DFT results

Crystal, Space group, System, Theory, Computed VBM–CBM gap [eV]
Sc20Si4CS16, P-4, spin-paired calculation, DFT-r2SCAN, 0.00